Simulation summary

crystal & case & functional & remark & F dissociation energy to interstitial F 7.0 Å into a-InGaZnO$_4$, E$_F$ at the VBM of a-InGaZnO$_4$ [eV] & binding energy (positive if bound) relative to interstitial F 7.0 Å into the amorphous InGaZnO$_4$, Fermi level at mid-gap of amorphous InGaZnO$_4$ [eV] & fluorine binding energy with respect to interstitial F 7.0 Å into amorphous InGaZnO$_4$ (positive = bound), Fermi level at the conduction-band minimum of amorphous InGaZnO$_4$ [eV] \\
\hline
Sn on Ga's site with added F near the interface of amorphous SiO2 on amorphous InGaZnO4 (model 2) & 6.3 Å into the amorphous InGaZnO4 from interface 1 & r2SCAN meta-GGA & one site in one model; includes a wider rearrangement of the stack; not checked against measurements & 0.00 & 0.54 & 0.54 \\